{"formula": "cubic Si", "sg": "Fd-3m", "case": "Zn interstitial at the 90° Shockley partial dislocation, Burgers vector 1/6⟨112⟩, line along ⟨110⟩, glide plane (111), core structure: glide set, with the double-period reconstruction, one defect per 15.4 Å of line", "xc": "HSE06 on r2SCAN geometries", "remark": "the same calculation in r2SCAN missed its lab check", "binding energy to the dislocation (positive if they attract, Fermi level 0.09 eV above the valence band) [eV]": 0.63, "binding energy to the dislocation (positive if they attract, Fermi level 0.97 eV above the valence band) [eV]": 1.29}